According to r2SCAN meta-GGA, NiInCr4S8 (space group F-43m) has a computed energy gap of 0.8 eV.
At the DD-RSH-CAM with spin-orbit coupling level, HgAl2SiAs4 (space group I-42m) shows a computed energy gap of 1.9 eV.